At the DD-r2SCAN level, the complex formed by C substituting for Al and an O monovacancy in alpha-Al2O3 (spin state with total moment 0 μB for defect charge +1 and 1 μB for defect charge 0, metastable form of the defect at charge +1) (remark: it has rearranged away from the named sites; one charge is never the lowest (negative U)) shows a (+/0) defect level above the top of the valence band of 4.92 eV and a (+/0) defect level below the bottom of the conduction band of 5.23 eV.

At the r2SCAN with HSE06 band edges + a hydrogenic model with r2SCAN's band mass level, a Li interstitial in ordered Ga0.75Al0.25P in P-43m (ordered alloy) (remark: a lower state may be missing) shows a (+/0) defect level above the top of the valence band of 2.25 eV and a (+/0) defect level below the bottom of the conduction band of 0.04 eV.

According to r2SCAN with HSE06 band edges, Rh on Zn's site in zinc-blende ZnSe in F-43m (remark: less sure for a partly filled d or f shell; the host's gap may be too narrow) has a (+/0) defect level above the top of the valence band of 0.52 eV, a (+/0) defect level below the bottom of the conduction band of 1.90 eV, a (0/−) defect level above the top of the valence band of 1.92 eV and a (0/−) defect level below the bottom of the conduction band of 0.50 eV.

At the G0W0@r2SCAN + r2SCAN relaxation energies level, H on Se's site in Zn4SeS3 in P-43m (an ordered alloy) (remark: the host's gap may be too narrow; not converged with the cell's size; not checked against measurements) shows a (+/−) defect level above the top of the valence band of 2.57 eV.

According to HSE06, Ni substituting for Y in cubic Y2O3 (Y sublattice position coordinated by 6 O atoms, mean separation 2.28 Å, total spin magnetization 2 μB (charge state -1), 1 μB (charge state -2), metastable state of the -1 defect) has a (−/2−) defect level above the top of the valence band of 4.42 eV and a (−/2−) defect level below the bottom of the conduction band of 1.24 eV.

At the r2SCAN+rVV10 with HSE06 band edges level, B substituting for S in galena (PbS) in Fm-3m (remark: spin-orbit coupling matters here, and is left out; this method missed its lab check) shows a (3+/3−) defect level above the top of the valence band of 0.46 eV and a (3+/3−) defect level below the bottom of the conduction band of 0.34 eV.

According to DD-RSH-CAM, interstitial Mo in 2H-WSe2 in P63/mmc (remark: a lower state may be missing; less sure for a partly filled d or f shell; this method missed its lab check) has a (2+/+) defect level above the top of the valence band of 0.45 eV and a (2+/+) defect level below the bottom of the conduction band of 1.06 eV.

At the DD-r2SCAN level, F substituting for O in Si2N2O in Cmc2_1 (net spin moment: 0 μB for charge +1, 1 μB for charge 0) (remark: one charge is never the lowest (negative U)) shows a (+/0) defect level above the top of the valence band of 5.27 eV and a (+/0) defect level below the bottom of the conduction band of 2.78 eV.

According to PBEsol on r2SCAN geometries, an added W atom in a-GeS2 (average of the lowest-energy sites of the cells) (remark: not checked against measurements; a learned potential made the glass; the guest binds to a flaw of the glass in some cells; charge or spin leaves the guest in some cells; an electronic state is unsure) has a (+/0) defect level above the top of the valence band of 0.08 eV.

At the r²SCAN level, vanadium substituting for Zr in monoclinic ZrO2 in P2_1/c (net spin moment: 0 μB for charge +1, 1 μB for charge 0) (remark: this method missed its lab check) shows a (+/0) defect level above the top of the valence band of 1.52 eV and a (+/0) defect level below the bottom of the conduction band of 2.63 eV.

At the HSE06 level, the complex formed by a substitutional Ag impurity and a H interstitial in Si (most stable geometry for each charge state) (remark: the spin is unsure) shows a (+/0) defect level above the top of the valence band of 0.22 eV, a pressure coefficient of ε(+1/0) − EV of 30 meV/GPa and a pressure coefficient of the (+1/0) transition level relative to the conduction band, as depth below the CBM of -47 meV/GPa.

According to HSE06, Cd substituting for W in WO3 in P2_1/c (remark: the host's gap is unsure) has a (0/4−) defect level above the top of the valence band of 1.70 eV and a (0/4−) defect level below the bottom of the conduction band of 1.47 eV.

According to r²SCAN, the complex formed by Hf substituting for Al and S substituting for N in AlN (most stable geometry for each charge state) (remark: the pair may not be bound; not checked against measurements) has a (2+/+) defect level above the top of the valence band of 3.25 eV, a pressure coefficient of ε(+2/+1) − EV of 0 meV/GPa and a pressure coefficient of the (+2/+1) transition level relative to the conduction band, as depth below the CBM of 42 meV/GPa.

According to DD-r2SCAN, Al on Hf's site next to a vacancy of O in monoclinic HfO2 in P21/c (on the O site with 3 Hf neighbours at a mean 2.08 Å, net spin 1 μB at charge +2 and 0 μB at charge +1, in a metastable form at charge +1) has a (2+/+) defect level above the top of the valence band of 1.09 eV and a (2+/+) defect level below the bottom of the conduction band of 5.49 eV.

At the r2SCAN with HSE06 band edges level, Ag substituting for Nb in zeta-Nb2O5 (remark: less sure for a partly filled d or f shell; an unsure finite-size correction; the host's gap is unsure) shows a (6+/5+) defect level above the top of the valence band of 0.90 eV and a (6+/5+) defect level below the bottom of the conduction band of 3.16 eV.

According to DD-r2SCAN, the complex formed by Mg substituting for B and a H interstitial in zinc-blende BN (most stable geometry for each charge state) (remark: not checked against measurements) has a (+/0) defect level above the top of the valence band of 0.30 eV, a pressure coefficient of ε(+1/0) − EV of -1 meV/GPa and a pressure coefficient of the (+1/0) transition level relative to the conduction band, as depth below the CBM of 4 meV/GPa.

According to r²SCAN, Au substituting for Ga in monoclinic Ga2O3 (Ga site with O coordination number 6 and average bond distance 2.00 Å, supercell moment 0 μB for charge +2, 1 μB for charge +1) (remark: this method missed its lab check) has a (2+/+) defect level above the top of the valence band of 0.67 eV and a (2+/+) defect level below the bottom of the conduction band of 2.35 eV.

According to r2SCAN+rVV10 on r2SCAN geometries, an extra Ir atom in amorphous SiOₓ with x = 1.75 (average of the lowest-energy sites of the cells) (remark: not checked against measurements; the glass is a bond-switching model) has a (+/−) defect level above the top of the valence band of 2.19 eV.

At the r2SCAN+rVV10 with HSE06 band edges level, a Ru interstitial in ordered Mg0.5Zn0.5Se in P-4m2 (ordered alloy) (remark: a lower state may be missing; less sure for a partly filled d or f shell; a charge may not be stable; the host's gap may be too narrow) shows a (0/−) defect level above the top of the valence band of 2.90 eV and a (0/−) defect level below the bottom of the conduction band of 0.04 eV.

At the HSE06 level, the complex formed by B substituting for Si and S substituting for O in α-quartz SiO2 in P3_221 (most stable geometry for each charge state) (remark: not checked against measurements) shows a (0/−) defect level above the top of the valence band of 3.56 eV, a pressure coefficient of ε(0/-1) − EV of -52 meV/GPa and a pressure coefficient of the (0/-1) transition level relative to the conduction band, as depth below the CBM of 157 meV/GPa.

At the HSE06 level, Sr substituting for Al in CuAu-ordered Ga0.5Al0.5As in P-4m2 (ordered alloy) (remark: not checked against measurements) shows a (0/−) defect level above the top of the valence band of 0.60 eV and a (0/−) defect level below the bottom of the conduction band of 1.25 eV.

At the HISS level, interstitial O in ZnO (net spin moment: 1 μB for charge +1, 0 μB for charge 0) (remark: this method missed its lab check) shows a (+/0) defect level above the top of the valence band of 1.04 eV and a (+/0) defect level below the bottom of the conduction band of 2.42 eV.

According to r2SCAN with HSE06 band edges, Co substituting for Zn in ordered Mg0.125Zn0.875Se in F-43m (ordered alloy, Wyckoff position 4b, coordinated by 4 Se at an average distance of 2.47 Å) (remark: less sure for a partly filled d or f shell; the host's gap may be too narrow; this method missed its lab check) has a (0/−) defect level above the top of the valence band of 2.30 eV and a (0/−) defect level below the bottom of the conduction band of 0.20 eV.

At the G0W0@r2SCAN + r2SCAN+rVV10 relaxation energies level, Ir on Mo's site in 2H-MoSe2 in P63/mmc (remark: spin-orbit coupling matters here, and is left out; less sure for a partly filled d or f shell; a lower state may be missing; not converged with the cell's size; not checked against measurements) shows a (+/0) defect level above the top of the valence band of 0.54 eV and a (0/−) defect level above the top of the valence band of 1.10 eV.